Computed values

CaScAu4Al2 (space group R-3m), substitutional silicon on the aluminum site (SiAl), 1 in 8; DFT (r2SCAN) (remark: doubtful); substitutional energy 0.79 eV
HfMoN2 (space group P-6m2), V substituting for Mo, 25% V; rSCAN; density of states N(E) averaged over approximately E_F ± 0.4 eV 0.417 states/eV per atom
tetragonal perovskite BaTiO3, neutral oxygen vacancy (VO) (next to 1 Ti), 30-atom cell; r²SCAN+rVV10; maximum local spin moment 0.249 μB
(100) AgCu2Al surface (space group Pmmn), 4.3 Å film; hybrid DFT (HSE06); workfunction 4.33 eV
Zr3TaSe8 (space group C2/m); r²SCAN+D3(BJ)-ATM; density of states N(E) averaged over approximately E_F ± 0.4 eV 0.308 states/eV per atom
AgCuInGaSe4 (space group I-4), Hg substituting for In, 1 in 4; DFT (r2SCAN); substitutional energy 1.49 eV
(101) TlSe-type TlInTe2 surface, 10.8 Å film; rev-vdW-DF2 (remark: doubtful: it includes the strain energy of another functional's geometry); γ_surf 0.49 J/m^2
(100) Ta10W surface (space group C2/m), 11.7 Å film; DFT (PBEsol); γ_surf 3.00 J/m^2
RhPdAgIn (space group F-43m); DFT (r2SCAN); a 6.386 Å
Ni6TiSi4 (space group P-6m2); MACE-MPA-0 (machine-learned potential); Hill shear modulus 66.57 GPa; polycrystalline Young's modulus (Hill) 176.1 GPa; elastic stiffness constant C11 253.1 GPa; elastic stiffness constant C12 122.3 GPa; elastic stiffness constant C13 137.5 GPa; elastic stiffness constant C33 194.4 GPa
Ti5RhPd4 (space group P4/mmm), (101) surface, 8.4 Å film; DFT (r2SCAN); mean nearest-neighbor separation 2.591 Å; slab thickness between the outermost nuclei 8.556 Å; smallest interatomic separation 2.457 Å
(100) LaBiO2Te surface (space group I4mm), 6.1 Å film; hybrid DFT (HSE06); E_vac − E_CBM 4.05 eV